Calculated properties

Cu (copper) (Fm-3m), Mo_Cu + C_i defect complex, 108-atom host supercell by PBEsol on rescaled r²SCAN geometries (remark: not checked against measurements; only an order of magnitude, with no vibrational entropy) -> log10 of the equilibrium association constant K = [XY]/([X][Y]) in dilute solution at 100 °C (pair and free-solute concentrations per host atom) 17.4, log10 of the equilibrium association constant K = [XY]/([X][Y]) in dilute solution at 400 °C (pair and free-solute concentrations per host atom) 10.0